DFT results

formula, symmetry, method, formation energy from the elements [eV atom⁻¹]
Mg4Cu11O15, "Pmm2, #25", r2SCAN+U, -1.38